formula	space group	system	theory	remark	formation energy from the elements [eV per atom]
Ta2MoO6	P42/mnm	-	vdW-DF-cx	doubtful: it includes the strain energy of another functional's geometry	-2.59
WMoSe2Te2	C2/m	2D slab, 1 layer	SevenNet-l3i5+D3(BJ) (machine-learned potential)	-	-0.27
CN	Pnnm	-	vdW-DF3-opt1	doubtful: it includes the strain energy of another functional's geometry	0.20
TaTe4Cl	C2/c	-	r2SCAN+D3(BJ)	-	-0.46